Computed values

| crystal | space group | case | functional | remark | result |
|---|---|---|---|---|---|
| rutile GeO2 | P42/mnm | +5.4% shear strain between [001] and [100] | MACE-MPA-0 (machine-learned potential) | - | lowest zone-center optical phonon frequency (negative if imaginary) 157.3 cm^-1 |
| NiAs-type MgTe | P6<sub>3</sub>/mmc | +4.5% shear strain between [1-100] and [11-20] | DFT (LDA) | without LO-TO splitting | highest optical phonon frequency at Γ 311 cm^-1 |
| KBrF<sub>2</sub> | C2/m | - | DFT-PBEsol | - | atomic volume 23.3 Å3/atom |
| CdZn5Te6 | R3m | - | DFT-PBEsol | doubtful | one-third of the trace of the high-frequency dielectric tensor 9.012; κ<sub>l</sub>,avg (300 K) 6.704 W/(m K); in-plane (⊥ c) lattice thermal conductivity at 300 K 7.450 W/(m K); lattice thermal conductivity κ<sub>L</sub> along c at 300 K 5.212 W/(m K); Tr(κ<sub>L</sub>)/3 at 300 K with zero isotopic mass variance 6.883 W/(m K); long-wavelength refractive index n<sub>∞</sub> averaged over polarisation directions 3.002 |
| CuNbVO6 | P1 | - | DFT-HSE06 | - | theoretical VBM–CBM gap 3.68 eV |
| InSiTe<sub>2</sub>S | C2 | at 0.5 GPa | rVV10 | - | lowest zone-center optical phonon frequency (negative if imaginary) 29.95 cm^-1 |
| CaTa<sub>2</sub>O<sub>6</sub> | P4/mmm | on the lattice of SrTa2O6 | DFT-PBEsol | without LO-TO splitting | highest optical phonon frequency at Γ 879 cm^-1 |
| CdBe<sub>7</sub>S<sub>5</sub>Se<sub>3</sub> | P3m1 | +1.5% biaxial strain in the (0001) plane, other dimensions held | DD-r²SCANH | - | theoretical direct gap E<sub>g</sub>,dir 3.682 eV |
| BaScAgSe<sub>3</sub> | Cmcm | - | PET-OMAD-S (machine-learned potential) | - | bulk modulus K 51 GPa |
| BaAg2InSn | I-4m2 | - | DFT-HSE06 | - | E<sub>form</sub> -0.32 eV atom⁻¹ |
| Sc<sub>4</sub>AsSbBi<sub>2</sub> | P2/m | - | DFT-PBEsol | without LO-TO splitting | highest optical phonon frequency at Γ 252 cm^-1 |
| AuCuIn<sub>4</sub> | P4/mmm | +1% biaxial strain in the (110) plane | PET-MAD-S 1.6 (machine-learned potential) | without LO-TO splitting | highest optical phonon frequency at Γ 152 cm^-1 |